Simulation summary

r2SCAN+rVV10 predicts that the reaction Al-O + H2 → Al-H + H-O of one molecule with one Al-O bond in amorphous phase of HfAl$_{2}$O$_{5}$ (at one 1.73 Å bond picked for a low product, with the attacked Al bonded to 4 O, and the leaving O to 3 Al at angles of 116° and 125° to the bond, before the molecule comes) (remark: a learned potential made the glass) has a net Bader charge of the aluminum atom under attack of 2.48 e and a Bader charge on the leaving O atom of -1.66 e.